First-principles data

- Ru in P63/mmc, decohesion at a (0001) layer of chromium atoms substituting for ruthenium, chromium sheet concentration 3.95/nm², equivalent to 1 in every 4 primitive planar cells, neutral supercell, split at an interlayer distance of 2.13 Å: r²SCAN (remark: r2SCAN probably overstates the clean faces' magnetism) energy per unit area to pull the two half-crystals rigidly apart by 0.25 Å 0.436 J m-2, energy per unit area to pull the two half-crystals rigidly apart by 0.45 Å 1.124 J m-2, energy per unit area to pull the two half-crystals rigidly apart by 0.55 Å 1.497 J m-2, energy per unit area to pull the two half-crystals rigidly apart by 0.65 Å 1.870 J m-2, energy per unit area to pull the two half-crystals rigidly apart by 0.9 Å 2.754 J m-2, energy per unit area to pull the two half-crystals rigidly apart by 1.4 Å 4.118 J m-2
- MoCl5 adsorbed on bare wurtzite ZnO(10-10), coverage 0.75 per nm², intact: rev-vdW-DF2//r2SCAN+rVV10 (remark: not checked against measurements; a bond of the surface opens) ΔE_ads (negative means binding) -3.19 eV
- reaction Cu(hfac)* → Cu* + hfac* on Al/Cu-terminated θ-CuAl2(101), hfac: hexafluoroacetylacetonate: rev-vdW-DF2 (remark: this method puts whole depositions too far uphill; the surface itself rearranges) ΔE of reaction with adsorbates at infinite separation -0.09 eV
- amorphous indium zinc oxide with an atomic In:Zn ratio of 1:2, O atom (neighbours Zn at 1.94 Å (which has 4 O), Zn at 1.97 Å (3 O), Zn at 2.07 Å (4 O), Zn at 2.17 Å (5 O); 2.73 Å from the defect) at an O vacancy (charge +2; the missing O was bonded to 1 In and 3 Zn; nearest metals Zn at 2.0 Å, Zn at 2.2 Å, In at 2.4 Å, Zn at 2.7 Å and Zn at 3.3 Å), 1 eV broadening, energies calibrated against the measured ZnO peak: r2SCAN with half a core hole (remark: such values missed their lab check; a learned potential made the glass; includes a lasting rearrangement of the glass) O K-edge absorption onset at a cross section of 0.25 Mb 531.11 eV, O K-edge XAS centroid (528–548 eV) 538.46 eV, E_peak (O K-edge XAS, peak 1 of 3) 533.2 eV, O K-edge XAS peak position (peak 2 of 3) 537.1 eV, O K-edge XAS peak energy E_peak (3rd of 3) 540.9 eV
- interstitial H near the interface of amorphous HfO2 on amorphous Al2O3, 5.8 Å into the amorphous HfO2 from interface 1, bonded to 1 O at charge +1, bonded to 3 Hf at charge -1: TASK (remark: one site in one model; shallow levels aren't counted; its depth differs with its charge) thermodynamically stable charge state with E_F at the valence band maximum of amorphous HfO2 1 e, stable charge state at the CBM of amorphous HfO2 -1 e
- InAs in F-43m, compression ∥ [100], all other σ_ij = 0: r²SCAN effective elastic modulus of the slowest sound wave at a compressive strain of 20% 6.2 GPa
- P occupying Al sites at a symmetric tilt boundary in CsCl-type NiAl (Σ = 5, boundary plane (210), tilt axis [001]), 1.36 at/nm² of solute: r²SCAN nearest-neighbour P–Ni spacing (minimum) 2.25 Å, nearest-neighbour P–Al spacing (minimum) 2.77 Å, net Bader charge of the P solute atom -0.60 e, increase in normal expansion over the pure, solute-free grain boundary -0.03 Å
- wurtzite BeO in P63mc, B on Be's site next to B on Be's site, charge 0: r²SCAN (remark: such values missed their lab check, which had only other elements) initial-state Be 1s BE shift vs. pristine bulk (one atom, 2.2 Å from defect center) 0.37 eV, initial-state Be 1s BE shift vs. pristine bulk (one atom, 2.3 Å from defect center) 0.44 eV, Be 1s binding energy shift from the defect-free crystal in the initial-state approximation, for one atom 2.7 Å from the defect centre (lower value of 2 site types at this distance) -0.33 eV, Be 1s BE shift vs. defect-free bulk in the initial-state approximation (single atom 2.7 Å from the defect centre, higher-valued of 2 environments at this distance) -0.26 eV, initial-state Be 1s BE shift vs. pristine bulk (one atom, 2.8 Å from defect center) 0.19 eV, initial-state Be 1s BE shift vs. pristine bulk (one atom, 2.9 Å from defect center) 0.41 eV
- defective rutile TiO2 with 4 Ti substituted by Sb and 1 additional Ti atom removed in a cell of 16 formula units, lowest-energy arrangement among those sampled, no residual stress, space group C2/m, a ≤ b on the ideal rutile lattice, single domain, 0 K, constant-strain conditions: GGA-PBEsol (remark: the same calculation in r2SCAN+rVV10 missed its lab check; the rutile cell can't hold a distortion that may lower it; undoped rutile TiO2 comes out much too soft) b-axis relative permittivity between −1 and +1 MV/cm 107, b-axis polarization induced by an electric field of 1 MV/cm 9.34 μC cm⁻², energy-storage density W at E = 1 MV/cm (E ∥ b) 3.57 J/cm³
- the reaction Mo((CH3)3CN)2* → Mo(CH3C(CH2)(CH3)N)((CH3)3CN)* + H* on Si-terminated Mo5Si3(110): harmonic transition-state theory on rev-vdW-DF2 (remark: this method missed its lab check on barriers) decadic logarithm of the forward rate coefficient in s⁻¹ at 200 °C -1.8, decadic logarithm of the forward rate coefficient in s⁻¹ at 300 °C 0.8, decadic logarithm of the forward rate coefficient in s⁻¹ at 400 °C 2.6, log10 k_b (s⁻¹ per site, unit coverages) at 300 °C -4.6
- gas-phase reaction NbF5(AsH3) → NbF5 + AsH3: a collision-limit estimate on ωB97M(2)//PBE0-D3(BJ) (remark: not checked against measurements) log10 of the upper limit to the high-pressure-limit rate constant (s⁻¹) at 200 °C 12.5
- product-side complex on the gas-phase ligand-exchange pathway from HfH3Cl + SiH4 to HfH4 + SiH3Cl, spin-zero state: ωB97X-D3(BJ) Hf–Cl distance (bond broken in the reaction) 4.27 Å, hafnium-chlorine bond order from Mayer analysis for the bond that the reaction breaks 0.04, Si–H distance (bond broken in the reaction) 3.59 Å, silicon-hydrogen bond order from Mayer analysis for the bond that the reaction breaks 0.00, Hf–H separation for the bond created by the reaction 1.85 Å, Hf–H Mayer BO (bond made in the reaction) 0.98